Simulation summary

| compound | system | method | remark | result |
|---|---|---|---|---|
| (2×1)-reconstructed Si(100) surface with each dimer atom capped by a single H | etch step H2O2(g) → H2O (near the surface, with no covalent bond to it) + O (on the site's neighbour Si and a further Si), with the surface's Si-Si and P-Si parted (the first reaction of H2O2 near the Si-Si back bond of (*Si)2(*SiH)SiH; doped with P; P in place of a subsurface Si, two bonds from the site), 1.18 nm² cell | r2SCAN+rVV10 | a state is metallic, and so sensitive to the k-mesh | zero-point energy term ΔZPE in the reaction barrier from the adsorbed state -0.10 eV; vibrational zero-point correction to the saddle-point energy relative to the infinitely separated reactants -0.06 eV; ΔZPE for reactant adsorption 0.04 eV |
| (2×1)-reconstructed Ge(100) surface with each dimer atom capped by a single H | etch step (*Ge)2(*GeH)Ge(OCH3) + H2O(g) → (*Ge)2Ge(OCH3)(OH) + *GeH2 (H2O breaking the Ge-Ge dimer bond), 1.28 nm² cell | r2SCAN+rVV10 | - | zero-point energy term ΔZPE in the reaction barrier from the adsorbed state -0.03 eV; vibrational zero-point correction to the saddle-point energy relative to the infinitely separated reactants 0.04 eV; ΔZPE for reactant adsorption 0.07 eV; ZPE(product) − ZPE(separated reactants) -0.01 eV |
| α-cristobalite SiO2(101) with 4.9 single silanols per nm² | reaction OH* + tBuOH → OtBu* + H2O (surface group's replacement), 1.63 nm² cell | r2SCAN+rVV10 | - | vibrational zero-point contribution to the energy barrier from the adsorbed state -0.11 eV; ΔE<sub>ZPE</sub> of the TS, referenced to infinitely separated reactants -0.08 eV; zero-point correction to the adsorption energy of the unreacted molecule 0.03 eV; change in zero-point energy from isolated reactants to isolated products -0.10 eV |